DFT results

CdMg2Cl6 in No. 12 by r2SCAN+D3(BJ) → E_f -1.92 eV/atom
RhSr3C3P2N in No. 6 by AM05 (remark: doubtful: it includes the strain energy of another functional's geometry) → E_f -0.28 eV/atom